First-principles data

transition-state theory on r2SCAN+rVV10 run on non-crystalline Si3N4 with 4.3 surface NH2 and 4.3 surface NH per square nanometer, reaction N-H* + SiH3Cl → N-SiH3* + HCl, cell footprint 1.16 nm², gas pressure set to 10 Pa (remark: not checked against measurements; its edge-sharing tetrahedra may be unusually reactive; one patch of a glass that a learned potential made; the adsorbed by-product has given its proton to another atom; the slab has a lower form) finished: Arrhenius activation energy for product desorption into the gas phase at 250 °C = 0.98 eV, log10 of the prefactor of desorption of the gaseous product in s⁻¹ at 250 °C = 16.4, log10 of the rate coefficient for desorption of the gaseous product in s⁻¹ at 250 °C = 6.9
transition-state theory on r2SCAN+rVV10 run on amorphous Al2O3 with 7.2×10¹⁴ OH/cm², reaction OH* + PhCOOH → C7H5O2* + H2O (PhCOOH = benzoic acid), cell footprint 1.11 nm², gas pressure set to 10 Pa (remark: not checked against measurements; one patch of a glass that a learned potential made; other bonds change too; the slab has a lower form; with estimated vibrations) finished: Arrhenius activation energy for product desorption into the gas phase at 250 °C = 0.42 eV, log10 of the prefactor of desorption of the gaseous product in s⁻¹ at 250 °C = 15.8, log10 of the rate coefficient for desorption of the gaseous product in s⁻¹ at 250 °C = 11.8
transition-state theory on optB88-vdW//r2SCAN+rVV10 run on amorphous HfO2 with 6.7×10¹⁴ OH/cm², reaction O-H* + MoCl5 → O-MoCl4* + HCl, cell footprint 1.19 nm², gas pressure set to 10 Pa (remark: not checked against measurements; one patch of a glass that a learned potential made; other bonds change too; with estimated vibrations) finished: Arrhenius activation energy for product desorption into the gas phase at 250 °C = 0.55 eV, log10 of the rate coefficient for desorption of the gaseous product in s⁻¹ at 250 °C = 11.4
transition-state theory on rev-vdW-DF2//r2SCAN+rVV10 run on methylated amorphous SiO2 with 2.8 × 10¹⁴ Si-CH3/cm² and 1.4 × 10¹⁴ OH/cm² (SiOCH model), reaction O-H* + AlMe2(OiPr) → O-AlMe2* + iPrOH (AlMe2(OiPr) = isopropoxodimethylaluminium), cell footprint 1.45 nm², gas pressure set to 10 Pa (remark: not checked against measurements; an upper limit; one patch of a glass that a learned potential made; the slab may have a lower form) finished: Arrhenius activation energy for product desorption into the gas phase at 250 °C = 1.21 eV, log10 of the rate coefficient for desorption of the gaseous product in s⁻¹ at 250 °C = 6.4
transition-state theory on rev-vdW-DF2//r2SCAN+rVV10 run on Cu2O(100) with 5.6 bridging OH per nm² (a model of copper's native oxide), reaction O-H* + Ru(acac)2(CO)2 → O-Ru(acac)(CO)2* + Hacac (Ru(acac)2(CO)2 = bis(acetylacetonato)dicarbonylruthenium), 1.43 nm² cell, gas at 10 Pa (remark: not checked against measurements) finished: Arrhenius activation energy for product desorption into the gas phase at 250 °C = 1.06 eV, log10 of the rate coefficient for desorption of the gaseous product in s⁻¹ at 250 °C = 8.4
transition-state theory on rev-vdW-DF2//r2SCAN+rVV10 run on amorphous TiO2 with 4.1×10¹⁴ OH/cm², reaction O-H* + HfI4 → O-HfI3* + HI, cell footprint 1.46 nm², gas pressure set to 10 Pa (remark: not checked against measurements; one patch of a glass that a learned potential made) finished: Arrhenius activation energy for product desorption into the gas phase at 250 °C = 0.33 eV, log10 of the rate coefficient for desorption of the gaseous product in s⁻¹ at 250 °C = 12.1
transition-state theory on ωB97M-V//r2SCAN+rVV10 run on amorphous Ta2O5 with 4.7 OH per nm², reaction [C4H9O3P]H* + Ru(EtCp)2 → [C4H9O3P]Ru(EtCp)* + EtCpH (Ru(EtCp)2 = bis(ethylcyclopentadienyl)ruthenium) at a full inhibitor layer of butylphosphonic acid (bound by BuPO3H2 + OH* → PC4H10O3* + H2O; 4.7 per nm²), less one molecule per cell,, 1.27 nm² cell, gas at 10 Pa (remark: not checked against measurements; one patch of a glass that a learned potential made; the reference layer relaxed to a lower form; the separated products may be too high; the slab has a lower form; with estimated vibrations) finished: Arrhenius activation energy for product desorption into the gas phase at 250 °C = 1.39 eV, log10 of the rate coefficient for desorption of the gaseous product in s⁻¹ at 250 °C = 6.2